DFT results

## triclinic C$_{18}$H$_{12}$N$_2$O$_2$ [P$\bar{1}$]
r²SCAN+rVV10 shifted to the HSE06 gap results
static index of refraction (electronic only): 2.11
electronic contribution to the dielectric constant: 4.46
optical constant n at 589 nm: 2.78
double refraction at long wavelengths: 1.024
birefringence (λ = 589 nm): 2.461
E$_{onset}$ (direct absorption, α = 1/μm): 1.82 eV

## monoclinic Hg$_2$TcF$_5$ [C2/m]
r²SCAN+rVV10 results
Hg 5d orbital occupancy per atom: 10
occupied Hg 5d band center relative to the Fermi level: -6.87 eV
Tc 4d orbital occupancy per atom: 4.6
occupied Tc 4d band center relative to the Fermi level: -4.54 eV
F 2p orbital occupancy per atom: 5.6
occupied F 2p band center relative to the Fermi level: -5.79 eV

## Ca3Au2Zn2As4 [P-3m1]
r2SCAN results
volume-normalized absorption cross section of a small nanosphere in water (400–700 nm): 7.6 μm²/μm³
volume-normalized absorption cross section of a small nanosphere in water (700–1350 nm): 2.5 μm²/μm³

## triclinic C$_6$H$_9$ClN$_4$O$_5$ [P$\bar{1}$]
HSE06 results
theoretical lowest direct bandgap: 4.42 eV
theoretical band gap including spin-orbit coupling: 4.42 eV

## tetragonal Ti$_9$In$_2$Ga [P4/mmm]
r2SCAN results
spectral width of the hyperbolic regime: 0.00 eV
mean ε2 over 800–2500 nm (interband only, no Drude term): 28

## tetragonal La$_2$Sc$_2$Si$_2$O [I4/mmm]
r2SCAN results
μ_La: 0.18 μ_B
μ_Sc: 0.09 μ_B

## ReB2-type MnB$_2$
r2SCAN results
heat of formation: -0.23 eV per atom
experiment: MnB2 (P6/mmm): formation enthalpy -94.2 kJ/mol, or -0.325 eV/atom (298 K)

## tetragonal Pt$_2$AuGa$_2$ [P4/mbm]
r2SCAN results
EFG V$_{zz}$ (Ga): -7.24 ×10²¹ V/m²
electric field gradient asymmetry η at the gallium nucleus: 0.70
Ga quadrupolar coupling constant C$_Q$ (absolute value): 29.9 MHz
highest zero-field quadrupole resonance frequency of the Ga nuclei: 16.1 MHz